DFT results

Formula & Space group & Theory & Energy of mixing from Cu2CdSnSe4 and Ag2CdSnSe4 in the I-42m structure [meV/atom] \\
\hline
CuAg$_3$Cd$_2$Sn$_2$Se$_8$ & C2 & DFT (PBEsol) & 1.751 \\